Calculated properties

LaAlTa2O8 (space group P2/m, #10) was studied in DFT (PBEsol), where its compression modulus equals 178 GPa. AlB2-type YB2 (space group P6/mmm) was studied in vdW-DF2, where its density of states within about 0.4 eV of the Fermi energy equals 0.331 states/eV per atom. Sc2RuNi (space group Fm-3m) was studied in DFT (PBEsol) (remark: doubtful: two programs disagree under PBEsol), where its electron-phonon resistivity at 300 K equals 5.2 μΩ-cm. Within PET-OMat-S (machine-learned potential), YIn2S3 (space group P-3m1, #164) (remark: without LO-TO splitting) is found to have a highest Γ-point phonon frequency of 257 cm⁻¹.